Computed values

| Compound | Space group | System | Functional | Remark | m$_{e}$* [m_e] |
|---|---|---|---|---|---|
| monoclinic SnPb$_{5}$Te$_{6}$ | C2/m | - | PBEsol | doubtful | 0.11 |
| monoclinic CdLiBr$_{3}$ | C2/m | - | optB88-vdW | - | 0.37 |
| triclinic C$_{11}$H$_{24}$Cl$_{6}$Tl$_{2}$Te$_{2}$ | P-1 | - | r²SCAN+D3(BJ)-ATM | - | 1.91 |
| monoclinic FeLiBr$_{2}$I$_{2}$ | C2 | +1.5% biaxial strain parallel to (001) | HSEsol | - | 7.83 |